First-principles data

PtSe2, sheet, two layers, turned 180°, Se over a deeper Se | HSE06@PBE (remark: doubtful) | CBM depth below vacuum: 4.34 eV